{"compound": "Rb2NiTiS4", "space_group": "P-1", "method": "r2SCAN+rVV10", "me* along a [m₀]": 17, "electron effective mass at 14° from the normal to the ac plane [m₀]": 29}
{"compound": "monoclinic GaAtCl", "space_group": "C2/m, No. 12", "method": "r2SCAN+rVV10", "b-axis electron effective mass [m₀]": 0.16, "effective electron mass at 13° to the c direction [m₀]": 0.50, "electron effective mass at 13° from the normal to the bc plane [m₀]": 6.5}